{"formula": "InAs", "sg": "F-43m, cubic", "case": "in tension along [211], other stresses relaxed", "xc": "RPBE", "true tensile stress (at 1% tensile strain) [GPa]": 0.64, "true tensile stress (at 2.5% tensile strain) [GPa]": 1.61, "true tensile stress (at 5% tensile strain) [GPa]": 3.11, "true tensile stress (at 7.5% tensile strain) [GPa]": 4.48, "true tensile stress (at 10% tensile strain) [GPa]": 5.69, "true tensile stress (at 12.5% tensile strain) [GPa]": 6.64}
{"formula": "ZrN", "sg": "Fm-3m, cubic", "case": "in tension along [211], other stresses relaxed", "xc": "RPBE", "true tensile stress (at 1% tensile strain) [GPa]": 3.22, "true tensile stress (at 2.5% tensile strain) [GPa]": 7.89, "true tensile stress (at 5% tensile strain) [GPa]": 15.1, "true tensile stress (at 7.5% tensile strain) [GPa]": 21.4, "true tensile stress (at 10% tensile strain) [GPa]": 26.1, "true tensile stress (at 12.5% tensile strain) [GPa]": 29.2}
{"formula": "SiC", "sg": "P6_3mc, hexagonal", "case": "wurtzite structure, in tension along [2-1-10], other stresses relaxed", "xc": "RPBE", "true tensile stress (at 1% tensile strain) [GPa]": 4.51, "true tensile stress (at 2.5% tensile strain) [GPa]": 10.8, "true tensile stress (at 5% tensile strain) [GPa]": 20.3, "true tensile stress (at 7.5% tensile strain) [GPa]": 28.4, "true tensile stress (at 10% tensile strain) [GPa]": 35.4, "true tensile stress (at 12.5% tensile strain) [GPa]": 41.1}
{"formula": "NbAl3", "sg": "I4/mmm", "case": "D022 structure, under a constant hydrostatic tension of 2 GPa, in tension along [100], other stresses relaxed, stress and strain counted from the hydrostatic state", "xc": "r2SCAN", "true tensile stress (at 1% tensile strain) [GPa]": 2.16, "true tensile stress (at 2.5% tensile strain) [GPa]": 5.32, "true tensile stress (at 5% tensile strain) [GPa]": 10.3, "true tensile stress (at 7.5% tensile strain) [GPa]": 14.8, "true tensile stress (at 10% tensile strain) [GPa]": 18.7, "true tensile stress (at 12.5% tensile strain) [GPa]": 21.8}